Computed values

Rh3Ru2 (space group P-3m1)
functional: DFT-r2SCAN
compression modulus: 302 GPa

Cu2PtBa2 (space group Immm)
functional: DFT-r2SCAN
compression modulus: 47 GPa

Mo3CaS4 (space group P-1)
functional: DFT-r2SCAN
compression modulus: 56 GPa

orthorhombic PtGe
functional: DFT-r2SCAN
compression modulus: 160 GPa

GaY5S4 (space group Cmcm)
functional: DFT-PBEsol
compression modulus: 97 GPa

Al3TiO6 (space group P1)
functional: r2SCAN+U
compression modulus: 237 GPa

Hg2Ag2SiSe3S2 (space group C2)
functional: DFT-r2SCAN
compression modulus: 42 GPa

TiAlLa3S7 (space group P63)
functional: DFT-r2SCAN
compression modulus: 59 GPa

NbTiB2 (space group Cmcm)
functional: DFT-r2SCAN
compression modulus: 215 GPa

Mn11Sb2O14 (space group R-3m)
functional: r2SCAN+U
compression modulus: 39 GPa

NiAc2N (space group Cmcm)
functional: DFT-r2SCAN
compression modulus: 71 GPa

Sn2Ni3Sb (space group Immm)
functional: DFT-r2SCAN
compression modulus: 125 GPa

Be4Sb2Te3 (space group P-4m2)
functional: DFT-r2SCAN
compression modulus: 54 GPa

D03 W3Ta
functional: r2SCAN+rVV10
compression modulus: 299 GPa

Gd2KH2S2 (space group R-3m)
functional: DFT-r2SCAN
compression modulus: 53 GPa

Ga2Ti8Sb3N4 (space group R3)
functional: DFT-PBEsol
compression modulus: 66 GPa

YLaN2 (space group P4/nmm)
functional: r2SCAN+rVV10
compression modulus: 130 GPa

WTa4Se2 (space group I4/mmm)
functional: r2SCAN+D4
compression modulus: 85 GPa

OsIr2 (space group P3112)
functional: r2SCAN+rVV10
compression modulus: 407 GPa

TaSc6Te7I7 (space group P-3)
functional: r2SCAN+D4
compression modulus: 19 GPa

WHf2O6F2 (space group Cmm2)
functional: DFT-r2SCAN
compression modulus: 161 GPa

ZrCl4 (space group P2/c)
functional: r2SCAN+rVV10
compression modulus: 13 GPa

Ti2CrMgN4 (space group I-4m2)
functional: DFT-r2SCAN
compression modulus: 254 GPa

V4TiMg15O20 (space group P21/m)
functional: r2SCAN+U
compression modulus: 170 GPa

Ni5B2 (space group C2/c)
functional: DFT-r2SCAN
compression modulus: 249 GPa

Sr3La5Mn4Ta4O24 (space group P1)
functional: DFT-r2SCAN
compression modulus: 151 GPa

Sn4Cu3Pd12 (space group P63/m)
functional: DFT-r2SCAN
compression modulus: 162 GPa

PdRb2Cs2Te2Cl2 (space group Cmmm)
functional: r2SCAN+rVV10
compression modulus: 23 GPa

SrAgVO4 (space group P21/c)
functional: DFT-r2SCAN
compression modulus: 75 GPa

BeAgNaSiS4 (space group Pc)
functional: DFT-r2SCAN
compression modulus: 59 GPa

Ga3Zr (space group I4/mmm)
functional: DFT-r2SCAN
compression modulus: 105 GPa

Al6Cd5O14 (space group Cmc21)
functional: DFT-r2SCAN
compression modulus: 123 GPa